We ran HSE06 + SOC on electrons in Ge2TeSe in Pmc21 and found that its Seebeck coefficient at room temperature and a carrier concentration of 1e+19 cm⁻³ is -239 uV/K.